rhombohedral InTiBr6 [R-3, No. 148]
functional: mBEEF
remark: doubtful: it includes the strain energy of another functional's geometry
formation energy: -1.11 eV/atom

tetragonal Pd2B [I4/mcm, No. 140], lattice parameters set to Co2B values
functional: PBEsol+SOC
density of states within about 0.4 eV of the Fermi level: 0.321 states/eV per atom

orthorhombic B5P2AsSb2 [Imm2, No. 44]
functional: r2SCAN
bulk modulus: 133 GPa

orthorhombic FeWNb6 [Amm2, No. 38]
functional: PET-OMat-S (machine-learned potential)
formation energy: 0.02 eV/atom